With rev-vdW-DF2//r2SCAN+rVV10, we obtain for the reaction Hf* + 4 F* + 2 CH3OH(g) → Hf vacancy + HfF2(OCH3)2(g) + 2 HF(g) at a top Hf atom (originally bonded to 6 F) on HfF₄(100) (cell area 1.52 nm²) (remark: r2SCAN+rVV10 missed its lab check on which materials etch) a ΔE_rxn per atom removed (overall reaction) of 3.44 eV.
With r2SCAN+rVV10, we obtain for AlN (wurtzite), Ca content 8.33% and Zr content 8.33% of cation sites ((0001) film, εxx = εyy = -3%, single SQS cell (Al₄₀Ca₄Zr₄N₄₈)) an average effective coordination number of Al of 3.9, a mean bond length at Al sites of 1.877 Å, an average effective coordination number of Ca of 4.0, a mean bond length at Ca sites of 2.222 Å, an average effective coordination number of Zr of 4.1 and a mean bond length at Zr sites of 2.048 Å.
With r2SCAN on HSE06 geometries, we obtain for an Ag interstitial in α-quartz silicon(IV) oxide [P3₂21] (charge +2, spin 1/2, about C2 symmetry, nucleus: Si with 4 O at 1.58 to 1.69 Å, 2.89 Å from the atom with the most spin, mean of 2 alike) (remark: the isotropic part lacks core polarization) an isotropic hyperfine constant a(²⁹Si) of 6.49 MHz and an anisotropic part b of the silicon-29 hyperfine interaction (where A∥ = a + 2b) of 0.38 MHz.
With r2SCAN+rVV10, we obtain for monolayer SnSe2 on a polar monolayer of α-In2Se3-type In2S3 (1×1 on 1×1 cells, the polar layer strained to fit, the polar layer's dipole towards SnSe2, which lies on its fourfold side) (remark: not checked against measurements) an E_VBM(SnSe₂) − E_VBM(polar layer) of -0.641 eV, a valence-band maximum (VBM) energy of SnSe₂ aligned to the vacuum beneath the polar layer of -7.979 eV and an EC of SnSe₂ relative to E_vac on the polar-layer side of the stack of -6.859 eV.